DFT results

Compound & Space group & Theory & Remark & Result & experimental value \\
\hline
Ba4Ag2Au5 & P2/m & r2SCAN & - & resistivity times mean free path along worst axis 64.8 ×10⁻¹⁶ Ω m² & - \\
SrIrCu3 & Cmcm & r2SCAN & - & colour CIELAB (L*) 78; colour CIELAB (a*) -1; colour CIELAB (b*) 2; colour CIELAB (C*) 2 & - \\
In4AgCa5 & P4/mmm & r2SCAN & - & electrons per atom (filled shells, Ag 4d) 9.9; band centre from the Fermi level (filled shells, Ag 4d) -4.86 eV; electrons per atom (filled shells, In 5s) 1.6; band centre from the Fermi level (filled shells, In 5s) -5.28 eV; electrons per atom (filled shells, In 5p) 2.8; band centre from the Fermi level (filled shells, In 5p) -1.57 eV & - \\
TaIrSr2O6 & Fm-3m & r2SCAN & - & electron density of states mass 3.9 m_e; effective density of conduction states at 300 K 1.9e+20 per cm³; distance to the next conduction band 0.00 eV; hole mass 1.7 m_e; hole density of states mass 11 m_e; effective density of valence states at 300 K 8.6e+20 per cm³ & - \\
ordered CaMg0.5Zn1.5Ge2 & P-4m2 & r2SCAN & - & reflectance (450 nm) 54 %; reflectance (550 nm) 46 %; reflectance (633 nm) 46 %; reflectance (650 nm) 46 % & - \\
TiAg2CaF8 & P2/m & r2SCAN & - & volume 15.1 Å³ per atom & - \\
Cu3BaS3 & Pm-3n & r2SCAN & - & mean Bader charge (Ba) 1.52 e; mean Bader charge (Cu) 0.46 e; mean Bader charge (S) -0.96 e & - \\
HgCaTlBr5 & C2/c & r2SCAN+rVV10 & - & field gradient Vzz (Tl) 13.1 ×10²¹ V/m²; field gradient's asymmetry (Tl) 0.05; field gradient Vzz (Ca) -2.03 ×10²¹ V/m²; field gradient's asymmetry (Ca) 0.19; quadrupole coupling size (Ca) 2.00 MHz; highest NQR line (Ca) 0.427 MHz & - \\
BiSc6Sb2Se3 & C2/m & r2SCAN & - & theoretical band gap with spin-orbit coupling 0.00 eV & - \\
Zr2RhGa & P21/m & r2SCAN & - & mean Bader charge (Zr) 1.51 e; mean Bader charge (Rh) -1.94 e; mean Bader charge (Ga) -1.08 e & - \\
VNbCSe2 & P3m1 & r2SCAN+rVV10 & - & bulk modulus 70 GPa & - \\
Tl2RbF8 & C2/m & r2SCAN & - & hole mass (along a) 1.5 m_e; hole mass (normal to the ab plane) 2.9 m_e & - \\
OsBiRbO6 & P312 & r2SCAN shifted to the HSE06 gap & - & refractive index at long wavelengths 3.24; electronic permittivity 10.5; birefringence at long wavelengths 1.537; birefringence at 589 nm 1.930; onset of direct absorption at 1 per μm 1.36 eV; theoretical onset above band gap 0.15 eV & - \\
Ti2Pr6O6S7 & P21/m & r2SCAN & 4f levels left out & gap slope with pressure -22.5 meV/GPa; theoretical gap slope with log volume 2.27 eV; theoretical least direct gap slope with log volume 2.27 eV; hydrostatic bulk modulus 101 GPa & - \\
K2ZrN6H12 & R-3c & r2SCAN shifted to the HSE06 gap & - & onset of direct absorption at 1 per μm 4.82 eV; theoretical onset above band gap 0.18 eV; onset of direct absorption at 10 per μm 5.08 eV; direct absorption at 589 nm 0.00 per μm; efficiency of an ideal solar cell 0.5 μm thick by direct absorption 0.0 % & - \\
MgCa2SbO6 & P21/c & r2SCAN & - & states at Fermi level with spin-orbit coupling 0.45 per eV per atom & - \\
C9H11AlO2Se & P-1 & r2SCAN+rVV10 & - & gap slope with pressure -188 meV/GPa; theoretical gap slope with log volume 1.86 eV; theoretical least direct gap slope with log volume 1.40 eV; hydrostatic bulk modulus 9.9 GPa & - \\
Sn2BaS3 & C2/c & r2SCAN+rVV10 & - & energy above hull 104 meV/atom; cohesive energy 4.16 eV/atom; density 4.59 g/cm³; formation energy with spin-orbit coupling -1.093 eV/atom & Sn2BaS3 (β, orthorhombic): density = 5.055 g/cm³ (powder, calculated from X-ray cell) \\
SnPd7As2 & I4/mmm & r2SCAN & - & shear modulus 27.5 GPa; Young's modulus 78.0 GPa; Poisson ratio 0.42; density 10.2 g/cm³; hydrostatic bulk modulus 155 GPa; universal anisotropy index 5.2 & - \\
MnCu2Cs3Cl8 & P21/m & HSE06 & - & theoretical band gap 0.00 eV & - \\
NbZr3Cr4F24 & Pm & r2SCAN+U & - & energy above hull 43 meV/atom; density 3.13 g/cm³ & - \\
AgPt2Se3 & P-3m1 & r2SCAN & - & hole mass (in the ab plane) 0.95 m_e; hole mass (along c) 1.1 m_e & - \\
GaZr4Ge & I422 & r2SCAN & - & absorption of a small sphere in water (400 to 700 nm) 15 μm²/μm³; absorption of a small sphere in water (700 to 1350 nm) 6.2 μm²/μm³ & - \\
Ra2MnAs2 & Ibam & r2SCAN+rVV10 shifted to the HSE06 gap & - & refractive index at 589 nm (along a) 3.66; refractive index at 589 nm (along b) 3.56; refractive index at 589 nm (along c) 4.17 & - \\